r2SCAN+rVV10 predicts that a Zr atom (bonded to 4 Cl, and to 2 N of the surface) of intact adsorbed ZrCl4 on β-Si3N4(10-10) slab terminated by 4.5 NH2 and 4.5 NH per square nanometer of surface (adsorbed at a surface density of 0.76 × 10¹⁴ per cm²) has a min. Zr-Cl bond distance of 2.38 angstrom, a maximum Zr–Cl bond length of 2.48 angstrom, a shortest Zr–N bond length to the surface of 2.33 angstrom, a d_max(Zr–N_surf) of 2.34 angstrom and a vertical distance above the highest heavy atom of the adsorbate-free surface of 1.4 angstrom.